Relaxed structures from a DFT study of Al(CH3)3 adsorbed on Ru(0001) precovered with 3.1 Me-amd per nm²

They can include metastable forms and reference structures, such as a clean host or a free molecule. Learned potentials proposed many of the starting structures, and made any amorphous part.

A slab (AlC23H54N10Ru100), relaxed in rev-vdW-DF2 with the first 50 atoms held:
188
Lattice="13.5531 0 0 -6.7765 11.7373 0 0 0 27.5" pbc="T T F"
Ru 0 1.565 6
Ru 2.711 1.565 6
Ru 5.421 1.565 6
Ru 8.132 1.565 6
Ru 10.842 1.565 6
Ru -1.355 3.912 6
Ru 1.355 3.912 6
Ru 4.066 3.912 6
Ru 6.777 3.912 6
Ru 9.487 3.912 6
Ru -2.711 6.26 6
Ru 0 6.26 6
Ru 2.711 6.26 6
Ru 5.421 6.26 6
Ru 8.132 6.26 6
Ru -4.066 8.607 6
Ru -1.355 8.607 6
Ru 1.355 8.607 6
Ru 4.066 8.607 6
Ru 6.776 8.607 6
Ru -5.421 10.955 6
Ru -2.711 10.955 6
Ru 0 10.955 6
Ru 2.711 10.955 6
Ru 5.421 10.955 6
Ru 1.355 0.782 8.138
Ru 4.066 0.782 8.138
Ru 6.777 0.782 8.138
Ru 9.487 0.782 8.138
Ru 12.198 0.782 8.138
Ru 0 3.13 8.138
Ru 2.711 3.13 8.138
Ru 5.421 3.13 8.138
Ru 8.132 3.13 8.138
Ru 10.843 3.13 8.138
Ru -1.355 5.477 8.138
Ru 1.355 5.477 8.138
Ru 4.066 5.477 8.138
Ru 6.777 5.477 8.138
Ru 9.487 5.477 8.138
Ru -2.711 7.825 8.138
Ru 0 7.825 8.138
Ru 2.711 7.825 8.138
Ru 5.421 7.825 8.138
Ru 8.132 7.825 8.138
Ru -4.066 10.172 8.138
Ru -1.355 10.172 8.138
Ru 1.355 10.172 8.138
Ru 4.066 10.172 8.138
Ru 6.777 10.172 8.138
Ru 0.005 1.564 10.231
Ru -4.064 8.595 10.248
Ru 2.717 1.57 10.282
Ru 5.423 1.573 10.276
Ru 8.137 1.567 10.267
Ru 10.832 1.569 10.28
Ru -1.369 3.919 10.29
Ru 1.36 3.902 10.277
Ru 4.067 3.901 10.289
Ru 6.776 3.908 10.274
Ru 9.491 3.923 10.298
Ru -2.711 6.253 10.297
Ru -0.008 6.259 10.264
Ru 2.715 6.264 10.267
Ru 5.41 6.258 10.27
Ru 8.135 6.257 10.27
Ru -1.354 8.604 10.261
Ru 1.364 8.615 10.284
Ru 4.053 8.607 10.295
Ru 6.77 8.607 10.267
Ru 5.408 10.948 10.272
Ru -5.417 10.967 10.274
Ru -2.714 10.96 10.267
Ru 0.006 10.954 10.275
Ru 2.713 10.952 10.291
Ru 4.067 0.73 12.347
Ru 6.78 0.778 12.314
Ru 9.47 0.796 12.319
Ru 12.204 0.774 12.315
Ru 0.027 3.105 12.309
Ru 8.134 3.11 12.319
Ru 1.355 5.477 12.282
Ru 4.056 5.485 12.308
Ru 6.772 5.473 12.303
Ru -0.011 7.805 12.291
Ru 8.105 7.859 12.292
Ru -4.062 10.161 12.306
Ru -1.374 10.198 12.309
Ru 6.82 10.173 12.3
Ru 1.346 0.796 12.413
Ru 5.438 3.119 12.414
Ru 10.823 3.143 12.416
Ru 2.76 3.157 12.435
Ru -1.328 5.454 12.393
Ru 9.449 5.547 12.417
Ru -2.712 7.85 12.372
Ru 2.652 7.818 12.404
Ru 5.432 7.82 12.36
Ru 1.338 10.175 12.392
Ru 4.121 10.156 12.408
C 0.011 1.436 14.017
H 12.5 0.976 14.164
H -0.163 2.534 14.242
N -2.852 7.902 14.448
N 5.505 7.914 14.422
N 5.334 3.096 14.509
N 10.979 3.311 14.519
N 3.048 3.495 14.518
N -1.239 5.214 14.467
H 6.232 5.959 14.495
N 9.359 6.013 14.488
N 2.317 7.911 14.483
H -1.439 9.432 14.548
N 1.225 9.967 14.472
N 4.458 9.965 14.482
Al -4.154 11.527 14.524
H 7.362 0.204 14.6
H 7.303 2.424 14.615
H -0.327 7.087 14.608
H 1.06 4.091 14.719
H 8.535 4.137 14.722
H 3.492 6.191 14.667
H 3.342 11.681 14.719
H 9.555 1.819 14.779
H 0.471 1.076 14.957
H 7.077 10.485 15.033
C -1.792 4.201 15.14
C 6.174 6.858 15.144
C -3.613 7.04 15.121
C 1.665 8.885 15.128
C 5.098 8.977 15.111
C 4.214 3.404 15.17
C -0.536 6.215 15.247
C -2.177 8.938 15.204
H -5.257 9.231 15.23
C 6.492 2.706 15.304
C 1.866 3.688 15.345
C 8.729 5.02 15.334
C 2.883 6.851 15.301
C 3.997 11.044 15.319
C 0.659 11.059 15.256
C 10.292 2.366 15.384
H 7.201 7.155 15.407
C -5.465 10.293 15.434
H 0.427 5.843 15.623
H -2.87 9.706 15.579
H -0.359 10.853 15.632
H 4.843 11.655 15.688
H 10.985 1.644 15.836
H 1.523 2.73 15.776
H 7.771 5.348 15.764
H 2.109 6.231 15.771
H 4.537 1.044 15.932
H 6.277 1.828 15.94
H 6.864 3.512 15.953
C 3.597 0.517 16.113
H 5.636 6.548 16.06
H -1.121 6.562 16.113
H 3.523 7.236 16.111
H -1.624 8.541 16.075
H 1.295 11.339 16.116
H 9.751 2.852 16.213
H 2.03 4.376 16.186
H 9.371 4.728 16.179
H 3.431 10.701 16.203
H -5.487 10.443 16.532
C -1.501 4.017 16.618
C -3.807 7.225 16.615
C 1.402 8.765 16.617
C 5.353 9.065 16.604
H 2.919 1.18 16.677
C 4.261 3.72 16.654
H -1.335 2.954 16.842
H 4.022 4.785 16.809
H -2.974 11.4 16.782
H -0.608 4.567 16.931
H 1.3 7.716 16.922
H -3.803 8.287 16.884
H 6.236 8.486 16.89
H 0.483 9.291 16.898
H 5.533 10.099 16.915
H 8.795 6.799 16.955
H 5.247 3.536 17.087
H 3.536 3.13 17.228
H -3.004 6.732 17.192
H 4.496 8.688 17.187
H 2.221 9.199 17.215
H -2.339 4.349 17.254

A slab (AlC23H54N10Ru100), relaxed in rev-vdW-DF2 with the first 50 atoms held:
188
Lattice="13.5531 0 0 -6.7765 11.7373 0 0 0 27.5" pbc="T T F"
Ru 0 1.565 6
Ru 2.711 1.565 6
Ru 5.421 1.565 6
Ru 8.132 1.565 6
Ru 10.842 1.565 6
Ru -1.355 3.912 6
Ru 1.355 3.912 6
Ru 4.066 3.912 6
Ru 6.777 3.912 6
Ru 9.487 3.912 6
Ru -2.711 6.26 6
Ru 0 6.26 6
Ru 2.711 6.26 6
Ru 5.421 6.26 6
Ru 8.132 6.26 6
Ru -4.066 8.607 6
Ru -1.355 8.607 6
Ru 1.355 8.607 6
Ru 4.066 8.607 6
Ru 6.776 8.607 6
Ru -5.421 10.955 6
Ru -2.711 10.955 6
Ru 0 10.955 6
Ru 2.711 10.955 6
Ru 5.421 10.955 6
Ru 1.355 0.782 8.138
Ru 4.066 0.782 8.138
Ru 6.777 0.782 8.138
Ru 9.487 0.782 8.138
Ru 12.198 0.782 8.138
Ru 0 3.13 8.138
Ru 2.711 3.13 8.138
Ru 5.421 3.13 8.138
Ru 8.132 3.13 8.138
Ru 10.843 3.13 8.138
Ru -1.355 5.477 8.138
Ru 1.355 5.477 8.138
Ru 4.066 5.477 8.138
Ru 6.777 5.477 8.138
Ru 9.487 5.477 8.138
Ru -2.711 7.825 8.138
Ru 0 7.825 8.138
Ru 2.711 7.825 8.138
Ru 5.421 7.825 8.138
Ru 8.132 7.825 8.138
Ru -4.066 10.172 8.138
Ru -1.355 10.172 8.138
Ru 1.355 10.172 8.138
Ru 4.066 10.172 8.138
Ru 6.777 10.172 8.138
Ru 0.001 1.557 10.261
Ru 2.715 1.575 10.292
Ru 5.42 1.567 10.283
Ru 8.132 1.563 10.265
Ru 10.839 1.56 10.269
Ru -1.362 3.903 10.264
Ru 1.35 3.912 10.275
Ru 4.068 3.896 10.275
Ru 6.772 3.917 10.278
Ru 9.487 3.912 10.268
Ru -2.728 6.273 10.267
Ru 0.012 6.26 10.271
Ru 2.697 6.261 10.269
Ru 5.429 6.263 10.268
Ru 8.134 6.266 10.275
Ru -4.069 8.604 10.298
Ru -1.364 8.605 10.276
Ru 1.347 8.599 10.265
Ru 4.067 8.606 10.273
Ru 6.777 8.605 10.278
Ru 5.412 10.949 10.276
Ru -5.42 10.955 10.272
Ru -2.712 10.965 10.287
Ru 0 10.956 10.266
Ru 2.716 10.952 10.282
Ru 1.353 0.784 12.305
Ru 6.805 0.776 12.303
Ru 12.208 0.795 12.299
Ru 8.156 3.15 12.309
Ru 10.809 3.141 12.308
Ru -1.386 5.439 12.288
Ru 9.475 5.449 12.32
Ru 4.105 5.51 12.296
Ru 6.787 5.48 12.319
Ru 2.69 7.799 12.309
Ru 5.397 7.792 12.316
Ru 1.348 10.141 12.299
Ru -4.058 10.199 12.316
Ru 4.066 0.819 12.415
Ru 9.49 0.763 12.413
Ru -0.028 3.109 12.388
Ru 5.441 3.123 12.403
Ru 2.642 3.17 12.369
Ru 1.384 5.453 12.378
Ru -2.661 7.832 12.388
Ru -0.018 7.807 12.367
Ru 8.117 7.839 12.419
Ru -1.328 10.17 12.386
Ru 4.029 10.153 12.393
Ru 6.791 10.176 12.377
N -1.399 7.703 14.231
N 2.021 4.404 14.252
H -1.806 5.606 14.291
H 3.977 5.261 14.353
N 9.585 0.545 14.509
N 4.012 1.111 14.505
N 5.473 2.92 14.496
N 0.009 3.273 14.476
N 8.013 8.092 14.513
N -1.034 9.985 14.461
N 3.72 10.141 14.472
N 6.953 10.156 14.454
H 12.44 0.052 14.552
H 6.346 0.249 14.596
H 7.121 4.199 14.629
H 4.769 8.327 14.619
H -4.006 11.17 14.631
H 11.759 2.24 14.652
H 9.111 2.57 14.701
H 8.773 6.154 14.731
C -1.395 6.421 14.941
C 1.004 3.92 15.043
C 3.085 5.082 14.997
C -1.021 8.78 14.996
C 7.592 9.204 15.136
C 3.179 11.164 15.146
C 4.685 2.065 15.16
C 4.109 8.96 15.236
C -0.376 11.062 15.193
C 6.461 11.329 15.159
C 3.202 0.197 15.299
H 0.468 0.357 15.297
C 9.119 1.661 15.324
C -1.115 2.824 15.291
C 6.305 3.834 15.275
H -0.389 6.129 15.275
C 8.604 7.058 15.34
H 2.765 6.071 15.371
H 0.688 10.831 15.357
H 3.232 8.339 15.507
H 5.745 4.726 15.618
H 8.086 1.508 15.693
H -1.694 3.673 15.697
H 2.361 0.715 15.797
H 3.461 4.473 15.834
H -2.088 6.419 15.804
H -3.976 7.359 15.773
H -0.798 2.181 16.133
H 6.018 11.086 16.141
H -2.99 11.406 16.076
H 9.774 1.858 16.189
H 6.765 3.351 16.154
H 7.909 6.762 16.166
H 4.661 9.211 16.16
H -0.854 11.265 16.169
H 0.523 8.082 16.305
C -0.482 8.536 16.384
C 1.045 4.15 16.535
H 9.434 4.435 16.495
C 7.873 9.371 16.613
C 2.986 11.042 16.646
C 4.584 2.151 16.671
H 1.353 5.178 16.773
H -4.662 9.035 16.851
H 2.682 10.023 16.918
H -5.763 10.415 16.931
H 3.587 1.854 17.021
H 4.786 3.162 17.039
H 1.777 3.48 17.017
H 0.071 3.972 17
H -1.109 7.838 16.954
H -0.389 9.46 16.961
H 2.221 11.732 17.018
H 5.309 1.474 17.158
H 7.178 8.775 17.23
H 3.922 11.26 17.19
C 9.424 4.432 17.599
H 6.023 5.704 17.716
H 8.913 3.502 17.9
H 10.473 4.357 17.93
Al 8.532 6.03 18.323
H -3.07 7.745 18.421
C 6.579 6.041 18.606
H 6.187 7.03 18.89
C -3.892 7.45 19.094
H 6.313 5.344 19.421
H -4.443 8.362 19.37
H -3.41 7.072 20.014

A slab (AlC23H54N10Ru100), relaxed in rev-vdW-DF2 with the first 50 atoms held:
188
Lattice="13.5531 0 0 -6.7765 11.7373 0 0 0 27.5" pbc="T T F"
Ru 0 1.565 6
Ru 2.711 1.565 6
Ru 5.421 1.565 6
Ru 8.132 1.565 6
Ru 10.842 1.565 6
Ru -1.355 3.912 6
Ru 1.355 3.912 6
Ru 4.066 3.912 6
Ru 6.777 3.912 6
Ru 9.487 3.912 6
Ru -2.711 6.26 6
Ru 0 6.26 6
Ru 2.711 6.26 6
Ru 5.421 6.26 6
Ru 8.132 6.26 6
Ru -4.066 8.607 6
Ru -1.355 8.607 6
Ru 1.355 8.607 6
Ru 4.066 8.607 6
Ru 6.776 8.607 6
Ru -5.421 10.955 6
Ru -2.711 10.955 6
Ru 0 10.955 6
Ru 2.711 10.955 6
Ru 5.421 10.955 6
Ru 1.355 0.782 8.138
Ru 4.066 0.782 8.138
Ru 6.777 0.782 8.138
Ru 9.487 0.782 8.138
Ru 12.198 0.782 8.138
Ru 0 3.13 8.138
Ru 2.711 3.13 8.138
Ru 5.421 3.13 8.138
Ru 8.132 3.13 8.138
Ru 10.843 3.13 8.138
Ru -1.355 5.477 8.138
Ru 1.355 5.477 8.138
Ru 4.066 5.477 8.138
Ru 6.777 5.477 8.138
Ru 9.487 5.477 8.138
Ru -2.711 7.825 8.138
Ru 0 7.825 8.138
Ru 2.711 7.825 8.138
Ru 5.421 7.825 8.138
Ru 8.132 7.825 8.138
Ru -4.066 10.172 8.138
Ru -1.355 10.172 8.138
Ru 1.355 10.172 8.138
Ru 4.066 10.172 8.138
Ru 6.777 10.172 8.138
Ru -1.349 3.902 10.247
Ru -2.711 6.269 10.249
Ru 2.701 6.26 10.238
Ru 0.002 1.557 10.268
Ru 2.716 1.567 10.26
Ru 5.443 1.58 10.301
Ru 8.126 1.572 10.287
Ru 10.843 1.553 10.264
Ru 1.353 3.914 10.264
Ru 4.076 3.899 10.288
Ru 6.777 3.903 10.304
Ru 9.479 3.914 10.274
Ru -0.016 6.254 10.257
Ru 5.437 6.256 10.273
Ru 8.122 6.264 10.272
Ru -4.07 8.605 10.273
Ru -1.369 8.6 10.274
Ru 1.348 8.595 10.26
Ru 4.078 8.618 10.281
Ru 6.779 8.616 10.292
Ru -5.428 10.949 10.28
Ru -2.708 10.956 10.268
Ru -0.004 10.967 10.287
Ru 2.718 10.965 10.29
Ru 5.422 10.95 10.304
Ru 1.384 0.798 12.284
Ru 4.073 0.783 12.291
Ru 9.518 0.785 12.308
Ru 10.875 3.146 12.287
Ru -0.01 3.153 12.301
Ru -1.408 5.444 12.31
Ru 4.044 5.489 12.295
Ru 6.816 5.487 12.326
Ru 9.479 5.485 12.305
Ru 2.704 7.81 12.282
Ru 8.121 7.8 12.317
Ru 1.352 10.143 12.316
Ru -1.385 10.203 12.305
Ru 6.824 0.794 12.43
Ru 12.227 0.79 12.401
Ru 2.691 3.103 12.363
Ru 8.184 3.118 12.406
Ru 1.41 5.478 12.395
Ru -2.759 7.808 12.414
Ru 5.428 7.815 12.386
Ru 0.007 7.888 12.403
Ru 4.055 10.145 12.394
Ru -4.015 10.182 12.359
Ru 6.808 10.198 12.408
Ru 5.371 3.153 12.453
C 2.631 5.924 14.127
H 3.726 5.549 14.155
H 0.991 9.879 14.207
Al -0.165 6.146 14.268
C 0.519 8.831 14.273
N 8.663 2.64 14.435
N 2.681 2.97 14.442
N -3.294 10.244 14.367
H 3.881 0.585 14.52
N 12.519 0.748 14.484
N 7.171 0.863 14.527
H 0.594 3.024 14.461
H 10.079 4.179 14.546
H 2.703 6.979 14.474
N 5.157 7.862 14.469
N -3.033 7.962 14.505
N 3.891 9.81 14.465
N 6.871 10.454 14.495
H 11.717 2.667 14.56
N 4.971 3.316 14.568
H 6.463 6.252 14.666
H 9.367 6.261 14.733
H 7.885 8.63 14.681
H -1.057 11.136 14.737
H 3.118 11.727 14.665
H 2.226 0.081 14.93
H 6.865 4.089 14.901
H 1.252 8.311 14.917
H -0.383 9.026 14.874
H 2.262 5.34 14.987
C -3.491 11.525 15.021
C 8.032 1.68 15.134
C 4.379 8.742 15.104
C -3.045 9.15 15.105
C 6.346 11.495 15.149
C 1.431 2.849 15.163
C 3.795 3.084 15.162
C 9.384 3.644 15.213
C 11.968 1.849 15.252
C -3.388 6.79 15.288
C 5.704 6.784 15.265
C 7.494 9.436 15.323
C 3.238 10.822 15.277
H -2.557 6.076 15.407
C -0.395 11.728 15.379
C 6.035 3.686 15.486
H 1.278 1.844 15.593
H 8.686 4.392 15.635
H 4.93 6.056 15.556
H 2.235 10.516 15.623
H 11.047 1.55 15.776
H -5.229 9.846 15.914
H -0.889 2.27 15.998
H 9.972 3.232 16.045
H 1.329 3.597 15.971
H 6.788 8.985 16.035
H 0.214 11.017 15.966
H 5.754 0.57 16.082
H 6.389 2.825 16.065
H -3.203 11.543 16.085
H 5.714 4.443 16.218
H 6.198 7.131 16.193
H 3.835 11.088 16.168
C -0.049 6.175 16.257
H -3.798 7.043 16.281
C 8.315 1.554 16.623
H 0.993 6.231 16.615
C 4.017 8.491 16.557
C -2.74 9.261 16.588
C 3.715 2.965 16.674
H -0.504 5.269 16.692
H -0.58 7.045 16.673
H 3.807 7.424 16.716
C 6.463 11.534 16.661
H 9.363 1.258 16.789
H -1.988 10.044 16.759
H 3.127 9.055 16.856
H 2.888 2.312 16.976
H -2.327 8.322 16.97
H -6.037 11.661 16.969
H 12.657 0.603 17.113
H 7.684 0.808 17.111
H 8.171 2.51 17.143
H 4.64 2.552 17.094
H 6.124 10.587 17.104
H 3.549 3.947 17.151
H 4.834 8.761 17.247
H -3.623 9.518 17.196

A slab (AlC23H54N10Ru100), relaxed in rev-vdW-DF2 with the first 50 atoms held:
188
Lattice="13.5531 0 0 -6.7765 11.7373 0 0 0 27.5" pbc="T T F"
Ru 0 1.565 6
Ru 2.711 1.565 6
Ru 5.421 1.565 6
Ru 8.132 1.565 6
Ru 10.842 1.565 6
Ru -1.355 3.912 6
Ru 1.355 3.912 6
Ru 4.066 3.912 6
Ru 6.777 3.912 6
Ru 9.487 3.912 6
Ru -2.711 6.26 6
Ru 0 6.26 6
Ru 2.711 6.26 6
Ru 5.421 6.26 6
Ru 8.132 6.26 6
Ru -4.066 8.607 6
Ru -1.355 8.607 6
Ru 1.355 8.607 6
Ru 4.066 8.607 6
Ru 6.776 8.607 6
Ru -5.421 10.955 6
Ru -2.711 10.955 6
Ru 0 10.955 6
Ru 2.711 10.955 6
Ru 5.421 10.955 6
Ru 1.355 0.782 8.138
Ru 4.066 0.782 8.138
Ru 6.777 0.782 8.138
Ru 9.487 0.782 8.138
Ru 12.198 0.782 8.138
Ru 0 3.13 8.138
Ru 2.711 3.13 8.138
Ru 5.421 3.13 8.138
Ru 8.132 3.13 8.138
Ru 10.843 3.13 8.138
Ru -1.355 5.477 8.138
Ru 1.355 5.477 8.138
Ru 4.066 5.477 8.138
Ru 6.777 5.477 8.138
Ru 9.487 5.477 8.138
Ru -2.711 7.825 8.138
Ru 0 7.825 8.138
Ru 2.711 7.825 8.138
Ru 5.421 7.825 8.138
Ru 8.132 7.825 8.138
Ru -4.066 10.172 8.138
Ru -1.355 10.172 8.138
Ru 1.355 10.172 8.138
Ru 4.066 10.172 8.138
Ru 6.777 10.172 8.138
Ru 0 1.556 10.263
Ru 2.713 1.575 10.292
Ru 5.419 1.566 10.282
Ru 8.131 1.564 10.264
Ru 10.841 1.56 10.267
Ru -1.362 3.903 10.264
Ru 1.35 3.913 10.275
Ru 4.067 3.896 10.274
Ru 6.771 3.917 10.276
Ru 9.488 3.912 10.266
Ru -2.728 6.273 10.266
Ru 0.012 6.26 10.271
Ru 2.697 6.262 10.27
Ru 5.427 6.264 10.268
Ru 8.133 6.266 10.273
Ru -4.069 8.604 10.296
Ru -1.363 8.605 10.275
Ru 1.348 8.6 10.265
Ru 4.068 8.608 10.276
Ru 6.776 8.606 10.278
Ru 5.413 10.948 10.282
Ru -5.423 10.954 10.275
Ru -2.713 10.964 10.286
Ru 0.001 10.955 10.266
Ru 2.717 10.951 10.283
Ru 1.349 0.782 12.308
Ru 6.804 0.775 12.302
Ru 12.21 0.794 12.302
Ru 10.813 3.14 12.305
Ru 8.155 3.15 12.305
Ru -1.385 5.44 12.286
Ru 9.476 5.448 12.318
Ru 4.104 5.511 12.296
Ru 6.783 5.481 12.317
Ru 2.692 7.8 12.311
Ru 5.396 7.792 12.317
Ru 1.348 10.142 12.301
Ru -4.059 10.197 12.316
Ru 4.065 0.818 12.414
Ru 9.488 0.772 12.408
Ru -0.027 3.108 12.388
Ru 5.44 3.122 12.399
Ru 2.643 3.169 12.368
Ru 1.384 5.453 12.379
Ru -2.659 7.832 12.384
Ru -0.017 7.809 12.367
Ru 8.119 7.831 12.414
Ru -1.329 10.171 12.382
Ru 4.025 10.16 12.402
Ru 6.794 10.167 12.393
N -1.398 7.705 14.226
N 2.019 4.406 14.254
H -1.785 5.603 14.286
H 3.972 5.27 14.358
N 9.576 0.601 14.508
N 4.008 1.116 14.502
N 5.48 2.917 14.489
N 0.014 3.262 14.476
N 8.033 8.029 14.503
N -1.045 9.989 14.457
N 6.97 10.097 14.475
N 3.679 10.184 14.489
H 6.339 0.252 14.59
H 7.127 4.198 14.614
H -4.023 11.186 14.634
H 5.688 11.731 14.602
H 11.782 2.2 14.653
H 9.094 2.628 14.67
H 8.847 6.109 14.688
H 4.693 8.354 14.664
C -1.379 6.422 14.934
C 1.007 3.912 15.044
C 3.08 5.086 15.001
C -1.039 8.786 14.994
C 7.626 9.137 15.138
C 4.686 2.068 15.155
C -0.389 11.067 15.191
C 3.147 11.222 15.154
C 6.48 11.257 15.203
C 3.192 0.211 15.298
C 9.095 1.726 15.304
C -1.1 2.793 15.293
C 6.311 3.837 15.262
H -0.368 6.14 15.262
C 8.645 6.989 15.321
C 4.039 9.007 15.265
H 0.487 0.28 15.363
H 2.757 6.073 15.376
H 0.673 10.833 15.362
H 3.15 8.402 15.545
H 5.752 4.726 15.603
H 8.058 1.57 15.657
H -1.692 3.635 15.699
H 2.356 0.738 15.796
H 3.458 4.477 15.837
H -2.068 6.411 15.8
H -3.943 7.315 15.752
H -0.771 2.154 16.132
H 6.773 3.36 16.144
H 7.985 6.666 16.147
H -3.004 11.418 16.077
H 9.738 1.937 16.179
H 4.608 9.27 16.184
H 6.034 10.995 16.181
H -0.873 11.275 16.162
H 0.45 8.042 16.338
C -0.531 8.545 16.392
C 1.05 4.134 16.538
C 7.972 9.3 16.604
C 4.582 2.158 16.665
H 5.495 6.76 16.665
C 2.937 11.111 16.651
H 1.358 5.16 16.78
H -4.516 9.07 16.76
H 2.575 10.109 16.918
H 8.978 0.096 17.018
H 3.575 1.889 17.01
H 4.811 3.164 17.032
H 1.784 3.462 17.016
H 0.077 3.953 17.004
H -1.198 7.888 16.966
H -0.4 9.473 16.954
H -5.756 10.319 16.961
H 5.285 1.462 17.156
H 7.399 8.607 17.239
H 3.877 11.282 17.204
C 5.33 6.604 17.745
H 4.819 5.633 17.849
H 1.891 7.136 17.958
H 6.327 6.508 18.207
Al 4.255 8.059 18.516
H 5.833 10.128 18.646
C 2.324 7.761 18.754
H 1.728 8.684 18.828
C 5.111 9.64 19.319
H 4.384 10.401 19.643
H 2.167 7.209 19.699
H 5.685 9.337 20.213

A slab (AlC23H54N10Ru100), relaxed in rev-vdW-DF2 with the first 50 atoms held:
188
Lattice="13.5531 0 0 -6.7765 11.7373 0 0 0 27.5" pbc="T T F"
Ru 0 1.565 6
Ru 2.711 1.565 6
Ru 5.421 1.565 6
Ru 8.132 1.565 6
Ru 10.842 1.565 6
Ru -1.355 3.912 6
Ru 1.355 3.912 6
Ru 4.066 3.912 6
Ru 6.777 3.912 6
Ru 9.487 3.912 6
Ru -2.711 6.26 6
Ru 0 6.26 6
Ru 2.711 6.26 6
Ru 5.421 6.26 6
Ru 8.132 6.26 6
Ru -4.066 8.607 6
Ru -1.355 8.607 6
Ru 1.355 8.607 6
Ru 4.066 8.607 6
Ru 6.776 8.607 6
Ru -5.421 10.955 6
Ru -2.711 10.955 6
Ru 0 10.955 6
Ru 2.711 10.955 6
Ru 5.421 10.955 6
Ru 1.355 0.782 8.138
Ru 4.066 0.782 8.138
Ru 6.777 0.782 8.138
Ru 9.487 0.782 8.138
Ru 12.198 0.782 8.138
Ru 0 3.13 8.138
Ru 2.711 3.13 8.138
Ru 5.421 3.13 8.138
Ru 8.132 3.13 8.138
Ru 10.843 3.13 8.138
Ru -1.355 5.477 8.138
Ru 1.355 5.477 8.138
Ru 4.066 5.477 8.138
Ru 6.777 5.477 8.138
Ru 9.487 5.477 8.138
Ru -2.711 7.825 8.138
Ru 0 7.825 8.138
Ru 2.711 7.825 8.138
Ru 5.421 7.825 8.138
Ru 8.132 7.825 8.138
Ru -4.066 10.172 8.138
Ru -1.355 10.172 8.138
Ru 1.355 10.172 8.138
Ru 4.066 10.172 8.138
Ru 6.777 10.172 8.138
Ru 0.001 1.555 10.262
Ru 2.715 1.576 10.293
Ru 5.419 1.568 10.282
Ru 8.132 1.563 10.266
Ru 10.839 1.56 10.268
Ru -1.362 3.903 10.263
Ru 1.351 3.913 10.276
Ru 4.066 3.897 10.273
Ru 6.774 3.914 10.277
Ru 9.487 3.911 10.268
Ru -2.728 6.273 10.267
Ru 0.013 6.259 10.272
Ru 2.697 6.262 10.269
Ru 5.427 6.263 10.266
Ru 8.133 6.266 10.275
Ru -4.069 8.605 10.298
Ru -1.363 8.605 10.276
Ru 1.348 8.6 10.265
Ru 4.068 8.607 10.275
Ru 6.777 8.606 10.278
Ru 5.414 10.949 10.279
Ru -5.422 10.954 10.275
Ru -2.711 10.964 10.287
Ru 0 10.955 10.265
Ru 2.717 10.952 10.283
Ru 1.35 0.786 12.306
Ru 6.806 0.776 12.301
Ru 12.211 0.793 12.3
Ru 8.153 3.148 12.312
Ru 10.809 3.139 12.306
Ru -1.386 5.439 12.287
Ru 9.474 5.447 12.32
Ru 4.102 5.513 12.291
Ru 6.785 5.474 12.318
Ru 2.691 7.799 12.311
Ru 5.396 7.792 12.317
Ru 1.349 10.142 12.299
Ru -4.056 10.198 12.317
Ru 4.068 0.818 12.411
Ru 9.49 0.768 12.414
Ru -0.028 3.109 12.384
Ru 5.438 3.128 12.402
Ru 2.643 3.169 12.37
Ru 1.384 5.452 12.382
Ru -2.659 7.832 12.385
Ru -0.016 7.807 12.365
Ru 8.12 7.832 12.414
Ru -1.325 10.17 12.385
Ru 4.029 10.158 12.396
Ru 6.797 10.17 12.389
N -1.393 7.698 14.225
N 2.004 4.409 14.27
H -1.807 5.601 14.286
H 3.927 5.332 14.386
N 9.595 0.574 14.516
N 4.024 1.115 14.499
N 5.42 2.977 14.495
N -0.001 3.258 14.471
N 8.032 8.036 14.502
N -1.019 9.979 14.458
N 6.997 10.117 14.469
N 3.727 10.17 14.477
H 12.498 0.018 14.603
H 6.381 0.235 14.59
H 11.747 2.226 14.623
H 4.798 8.371 14.633
H -4.233 11.387 14.587
H 9.095 2.594 14.692
H 6.335 4.857 14.651
H 8.772 6.087 14.705
C -1.38 6.413 14.93
C 3.051 5.095 15.03
C -1.02 8.774 14.993
C 0.995 3.892 15.05
C 7.648 9.154 15.132
C 4.735 2.038 15.159
H -0.367 6.117 15.244
C 4.111 8.987 15.238
C -0.354 11.05 15.192
C 3.189 11.194 15.153
C 6.517 11.28 15.199
C 3.2 0.202 15.28
C 9.11 1.689 15.322
C -1.122 2.788 15.278
C 6.169 3.958 15.273
C 8.628 6.988 15.324
H 0.528 0.301 15.354
H 2.7 6.062 15.437
H 0.708 10.81 15.357
H 3.234 8.35 15.475
H 7.167 3.588 15.572
H 8.078 1.522 15.686
H -1.695 3.629 15.711
H -3.934 7.285 15.715
H 3.457 4.466 15.843
H -2.055 6.409 15.807
H -2.984 11.183 15.829
H 2.554 0.736 16.002
H -0.805 2.115 16.095
H 9.758 1.901 16.194
H 5.635 4.285 16.181
H 7.982 6.714 16.178
H 4.633 9.234 16.179
H 6.078 11.016 16.179
H -0.831 11.262 16.166
H 0.414 7.939 16.347
C -0.522 8.523 16.392
C 1.053 4.06 16.549
C 8.004 9.326 16.594
C 4.804 2.011 16.674
C 2.999 11.071 16.653
H 1.305 5.094 16.826
H 5.372 6.784 16.792
H -4.501 9.034 16.759
H -0.314 9.447 16.937
H 2.677 10.056 16.924
H -5.663 10.362 16.927
H 9.023 0.034 17.03
H 5.837 2.173 17.015
H 1.827 3.405 16.985
H 0.1 3.811 17.026
H -1.239 7.932 16.98
H 4.457 1.06 17.088
H 4.192 2.809 17.126
H 7.385 8.684 17.241
H 3.941 11.268 17.195
H 2.2 7.838 17.797
C 5.456 6.618 17.879
H 6.312 5.947 18.048
H 5.706 7.599 18.321
Al 3.774 5.973 18.66
C 2.241 7.203 18.696
H 1.264 6.709 18.812
H 2.749 3.684 19.348
H 4.526 3.599 19.456
C 3.655 4.254 19.609
H 2.35 7.892 19.554
H 3.586 4.451 20.694
